ScSi(010) slab with one Ge atom substituted at the Si site 5.4 Å below its Sc-terminated surface, cell axes ordered c < a < b / rev-vdW-DF2 (remark: run without spin, though it may be magnetic) / height h of Ge above the top atoms of the bare surface -5.33 Å / off-site relaxation distance of germanium 0.06 Å / nearest Ge–Si separation 2.50 Å / nearest Ge–Sc separation 2.75 Å / q_Bader(Ge) -1.36 e / largest atomic displacement in the host lattice 0.04 Å